Simulation summary

Q: What does PBEsol+U give for Li substituting for Si in thortveitite (Sc2Si2O7) [C2/m] (1 in 6)?
A: The net spin magnetization integrated over the cell is 3 Bohr magnetons and the maximum local spin moment is 0.595 Bohr magnetons.

Task: estimate the DFT (r2SCAN) result for a Nb-for-Mo substitution (Nb<sub>Mo</sub>) in tetragonal TiVMo<sub>2</sub>O<sub>10</sub> [P4, #75] (1 in 4).
Answer: net spin magnetization integrated over the cell 1 Bohr magnetons and maximum local spin moment 0.469 Bohr magnetons

Q: What does DFT (r2SCAN) give for a N-for-O substitution (N<sub>O</sub>) (site 1 of 3) in tetragonal SiO<sub>2</sub> [I4<sub>1</sub>/amd, #141] (6.25% N)?
A: The net spin magnetization integrated over the cell is 1 Bohr magnetons and the maximum local spin moment is 0.607 Bohr magnetons.

Task: estimate the TASK result for a neutral native I interstitial (I<sub>i</sub>) in monoclinic I [P2/c, #13] (32-atom cell) (remark: doubtful).
Answer: net spin magnetization integrated over the cell 1 Bohr magnetons

Q: What does TM give for a vanadium-for-Zn substitution (site 2 of 2) in triclinic Cd<sub>2</sub>ZnTe<sub>3</sub> [P1, #1] (1 in 4)?
A: The net spin magnetization integrated over the cell is 3.001 Bohr magnetons and the maximum local spin moment is 2.511 Bohr magnetons.

Task: estimate the DFT (r2SCAN) result for a Re-for-Hf substitution (Re<sub>Hf</sub>) in OII-HfO<sub>2</sub> (1 in 8).
Answer: net spin magnetization integrated over the cell 3 Bohr magnetons

Task: estimate the DFT (r2SCAN) result for a neutral Mn vacancy in Mn2Cr3AlS8 [R-3m] (28-atom cell) (remark: doubtful: the moment doesn't fit the electron count, so bands are partly filled on this k-mesh).
Answer: net spin magnetization integrated over the cell 2.778 Bohr magnetons and maximum local spin moment 4.202 Bohr magnetons

Task: estimate the RS-DDH result for a neutral Sr-on-La antisite defect (Sr<sub>La</sub>) (site 1 of 2) in rhombohedral SrLa<sub>2</sub>ZrO<sub>6</sub> [R3, #146] (70-atom cell).
Answer: net spin magnetization integrated over the cell 1 Bohr magnetons and maximum local spin moment 0.132 Bohr magnetons

Q: What does DD-RSH-CAM give for a Nb-for-In substitution (Nb<sub>In</sub>) in orthorhombic InS (1 in 16) (remark: doubtful)?
A: The net spin magnetization integrated over the cell is 2 Bohr magnetons and the maximum local spin moment is 1.107 Bohr magnetons.

Task: estimate the DFT-PBEsol result for a Mo-for-In substitution (Mo<sub>In</sub>) in wolframite InNbO<sub>4</sub> (1 in 4).
Answer: net spin magnetization integrated over the cell 3 Bohr magnetons and maximum local spin moment 1.625 Bohr magnetons

Q: What does DFT-PBEsol give for a Sb-for-S substitution (Sb<sub>S</sub>) in tetragonal Hg<sub>2</sub>ZnSTe<sub>2</sub> [I-4m2, #119] (1 in 5) (remark: doubtful)?
A: The net spin magnetization integrated over the cell is 0.487 Bohr magnetons and the maximum local spin moment is 0.080 Bohr magnetons.

Task: estimate the DFT (LDA) result for a neutral Zn vacancy (site 3 of 4) in Mg3Zn4S7 [Cm] (42-atom cell) (remark: doubtful: the moment doesn't fit the electron count, so bands are partly filled on this k-mesh).
Answer: net spin magnetization integrated over the cell 1.718 Bohr magnetons and maximum local spin moment 0.295 Bohr magnetons

Task: estimate the PBEsol+SOC result for a S-for-Br substitution (S<sub>Br</sub>) in monoclinic H<sub>4</sub>CoO<sub>2</sub>Br<sub>2</sub> [C2/m, #12] (1 in 6).
Answer: net spin magnetization integrated over the cell 5.997 Bohr magnetons, maximum local spin moment 2.465 Bohr magnetons and largest orbital moment magnitude on any atom 0.190 Bohr magnetons

Q: What does DFT (r2SCAN) give for a Sn-for-Ga substitution (Sn<sub>Ga</sub>) in trigonal In<sub>3</sub>GaAs<sub>4</sub> [P3m1, #156] (1 in 4) (remark: doubtful)?
A: The net spin magnetization integrated over the cell is 0.444 Bohr magnetons and the maximum local spin moment is 0.069 Bohr magnetons.

Task: estimate the r2SCAN+D3(BJ) result for triclinic Mg<sub>6</sub>W<sub>3</sub>O<sub>14</sub>N [P1, #1] (far pair).
Answer: net spin magnetization integrated over the cell 2 Bohr magnetons and maximum local spin moment 0.676 Bohr magnetons

Task: estimate the DFT (r2SCAN) result for a neutral interstitial C atom (C<sub>i</sub>) in hexagonal Fe<sub>3</sub>GaSi<sub>2</sub> [P6/mmm, #191] (36-atom cell) (remark: doubtful).
Answer: net spin magnetization integrated over the cell 31.76 Bohr magnetons